With a test of r2SCAN+rVV10's magnetic order (no splitting calculated), we obtain for 2H-NbS₂ (P6₃/mmc, no. 194) an average altermagnetic spin splitting (HSE06) of 0.000 eV.